DFT results

Ru (P63/mmc) (in shear on (0001) along [2-1-10], other stresses relaxed) was studied in r2SCAN (remark: past the first instability in r2SCAN), where its min. Ru-Ru distance at max. stress (neighbors defined at zero strain) equals 2.55 angstrom and its longest Ru–Ru bond length at peak stress (bonds as defined in the unstrained crystal) equals 2.88 angstrom.